Simulation summary

Q: What does SevenNet-l3i5 (machine-learned potential) give for Cu$_{2}$NiPb (space group Fm$\bar{3}$m)?
A: The elastic stiffness constant C$_{11}$ is 79.67 GPa, the elastic stiffness constant C$_{12}$ is 104.4 GPa and the elastic stiffness constant C$_{44}$ is 26.36 GPa.